* α-aluminium oxide, gallium–oxygen defect pair (Ga_Al–O_i), charge +1, spin 1/2, about C1 symmetry, nucleus: Al with 6 O at 1.76 to 1.96 Å, 1.77 Å from the atom with the most spin: DD-PBE0 on HSE06 geometries ²⁷Al quadrupolar coupling constant -11.0 MHz, atomic spin population (Voronoi partitioning) -0.004 electrons